Formula  Space group  Functional  Result
CrGdCl6  C2, no. 5  r2SCAN+U+rVV10  nearest neighbours (Cr–Cl) 2.36 Å; nearest neighbours (Gd–Cl) 2.66 Å
GeSb4Se7  P-3m1, no. 164  r2SCAN shifted to the HSE06 gap + spin-orbit coupling  computed onset above band gap 0.32 eV; onset of direct absorption at 10 per μm 1.18 eV; direct absorption at 589 nm 76 per μm; efficiency of an ideal solar cell 0.5 μm thick by direct absorption 4.0 %
AgTl2LiS4  I-4, no. 82  r2SCAN+rVV10  energy above hull 12 meV/atom; cohesive energy 3.20 eV/atom; density 5.57 g/cm³; formation energy with spin-orbit coupling -0.469 eV/atom
RhVGe  Pnma, no. 62  DFT-r2SCAN  shear modulus 78.5 GPa; Young's modulus 204 GPa; Poisson ratio 0.30; density 8.59 g/cm³; hydrostatic bulk modulus 163 GPa; universal anisotropy index 0.31
InAgTeSe  Cc, no. 9  r2SCAN+rVV10  mean electron mass 0.07 m_e
MnCd2Tl3Cl9  P-3m1, no. 164  r2SCAN+U+rVV10  largest spin moment within a sphere 4.44 μB
GaReSi  P4/nmm, no. 129  DFT-r2SCAN  electrons per atom (filled shells, Si 3p) 2.6; band centre from the valence band top (filled shells, Si 3p) -5.15 eV
C4H12AlLi  P21/c, no. 14  r2SCAN+rVV10  computed band gap 4.90 eV
Ga3Cu4MgLa2  P-4m2, no. 115  DFT-r2SCAN  energy of formation -0.40 eV/atom
UBe2RbCl8  R-3, no. 148  r2SCAN+U  electron density of states mass 19 m_e; effective density of conduction states at 300 K 2.1e+21 per cm³; distance to the next conduction band of its spin 0.01 eV; distance to the conduction bottom of the other spin 0.72 eV; hole density of states mass 29 m_e; effective density of valence states at 300 K 3.9e+21 per cm³
Bi4Y7  C2/m, no. 12  r2SCAN+rVV10  states at Fermi level with spin-orbit coupling 0.65 per eV per atom
C30H30N4O8  P-1  r2SCAN+rVV10  volume 8.8 Å³/atom
In6MgCl8  R-3, no. 148  r2SCAN+rVV10  computed band gap 2.72 eV
CsN3S2O4  P21/c, no. 14  DFT-r2SCAN  volume 18.5 Å³/atom
FeHoC2  Amm2, no. 38  DFT-r2SCAN  net moment without 4f moments 0.00 μB per formula unit
La3BiO4Br4  Pmm2  r2SCAN shifted to the HSE06 gap + spin-orbit coupling  onset of direct absorption at 1 per μm 4.02 eV; computed onset above band gap 0.22 eV; onset of direct absorption at 10 per μm 4.25 eV; direct absorption at 589 nm 0.00 per μm; efficiency of an ideal solar cell 0.5 μm thick by direct absorption 0.0 %
Ce3LiNa4Se8  R-3m, no. 166  r2SCAN+rVV10  log moment slope with log volume 0.52; hydrostatic bulk modulus 37.5 GPa
IrAgIn4  I4/mcm  DFT-r2SCAN  states at the Fermi level 0.49 per eV per atom
CuI2Br4  P1  r2SCAN+rVV10  electron mass (at 14° from [110]) 0.36 m_e; electron mass (at 15° from [1−1−1]) 1.4 m_e; electron mass (at 19° from [1−11]) 13 m_e
Sb2TeS2  R3m, no. 160  r2SCAN+rVV10  electron density of states mass 1.8 m_e; effective density of conduction states at 300 K 6.2e+19 per cm³; distance to the next conduction band 0.42 eV; hole mass 0.38 m_e; hole density of states mass 1.3 m_e; effective density of valence states at 300 K 3.8e+19 per cm³
Au3Mn  P63/mmc, no. 194  DFT-r2SCAN  net moment 0.00 μB/atom
ZnCs3F6  C2/m, no. 12  DFT-r2SCAN  plasma frequency 1.30 eV; rms Fermi velocity 1.68 ×10⁵ m/s; resistivity times mean free path 50.2 ×10⁻¹⁶ Ω m²; lowest plasma frequency 1.28 eV; highest plasma frequency 1.33 eV; resistivity times mean free path along best axis 48.0 ×10⁻¹⁶ Ω m²
ZrTi2AuN  P4/mmm  DFT-r2SCAN  states at the Fermi level 0.46 per eV per atom
Ca3NF3  Pm-3m  r2SCAN shifted to the HSE06 gap  onset of direct absorption at 10 per μm 3.83 eV; direct absorption at 589 nm 0.00 per μm; efficiency of an ideal solar cell 0.5 μm thick by direct absorption 1.5 %